At the transition-state theory on HSE06-D3(BJ)//r2SCAN+rVV10 level, the reaction [C4H7O2]* + MoO2Cl2 → Cl* + [C4H7O2]MoO2Cl at a full inhibitor layer of butanoic acid (bound by nPrCOOH + NH2* → C4H7O2* + NH3; 4.3 per nm²) on a-Si<sub>3</sub>N<sub>4</sub> with 4.3 NH<sub>2</sub>/nm² and 4.3 NH/nm² (1.16 nm² cell, gas at 10 Pa) (remark: not checked against measurements; a higher saddle may lie on the way; from a constrained structure, not a true saddle; its edge-sharing tetrahedra may be unusually reactive; one patch of a glass that a learned potential made; other bonds change too; the slab has a lower form; the true top may be higher; with estimated vibrations) shows a log10 of the rate constant from the adsorbed state in s⁻¹ at 400 °C of -12.6.
According to transition-state theory on ωB97M-V//r2SCAN+rVV10, the reaction O-[C3H9Si]* + MoO2Br2 → O-MoO2Br* + [C3H9Si]Br at a full inhibitor layer of (dimethylamino)trimethylsilane (bound by SiMe3(NMe2) + H* → SiC3H9* + C2H7N; 2.8 per nm²), less one molecule per cell, on a-SiO<sub>2</sub> with a surface OH coverage of 4.1 per nm² (1.45 nm² cell, gas at 10 Pa) (remark: not checked against measurements; one patch of a glass that a learned potential made; the slab has a lower form; with estimated vibrations) has a log10 of the rate constant from the adsorbed state in s⁻¹ at 400 °C of 2.1.
At the transition-state theory on optB88-vdW//r2SCAN+rVV10 level, the reaction O-H* + MoCl5 → O-MoCl4* + HCl at a full inhibitor layer of butylphosphonic acid (bound by BuPO3H2 + OH* → PC4H10O3* + H2O; 5.4 per nm²) on a-Al<sub>2</sub>O<sub>3</sub> with a surface OH coverage of 7.2 per nm² (1.11 nm² cell, gas at 10 Pa) (remark: not checked against measurements; from a constrained structure, not a true saddle; one patch of a glass that a learned potential made; the reference layer relaxed to a lower form; the slab has a lower form; with estimated vibrations) shows a log10 of the rate constant from the adsorbed state in s⁻¹ at 400 °C of -62.9.